According to rev-vdW-DF2, atomic F adsorbed on Si-terminated C54-TiSi2(111) precovered with 15.4 F per nm² (1.36 nm² cell) (remark: this method missed its lab check on clean surfaces; the surface itself rearranges; the layer rearranges into a lower form than its reference; an adsorbed state may be short-lived; the layer has a lower arrangement that the search missed; may include a further rebuilding of the surface) has an adsorption energy (negative if bound) of -5.20 eV. At the r2SCAN+rVV10//rev-vdW-DF2 level, atomic I adsorbed on Co/Si-terminated CoSi(100) precovered with 2.6 acac per nm² (1.56 nm² cell, acac: acetylacetonate) (remark: the same calculation in rev-vdW-DF2 missed its lab check on clean surfaces; the layer rearranges into a higher form than its reference, and a lower one may exist; the slab's lower magnetic state isn't used) shows an adsorption energy (negative if bound) of -2.27 eV. According to RPBE//rev-vdW-DF2, Si2H6 adsorbed on Ni/Si-terminated NiSi(111) precovered with 1.9 (EtCp) per nm² (1.54 nm² cell) (remark: the same calculation in rev-vdW-DF2 missed its lab check on clean surfaces) has an adsorption energy (negative if bound) of 0.28 eV. At the r2SCAN+rVV10 level, SiH(CH3)3 adsorbed on the bare (110) surface of Ta (coverage 0.81 × 10¹⁴ cm⁻², molecular state) (remark: this method missed its lab check; at best metastable, as a reacted form is lower in r2SCAN+rVV10) shows an adsorption energy (negative if bound) of -0.85 eV.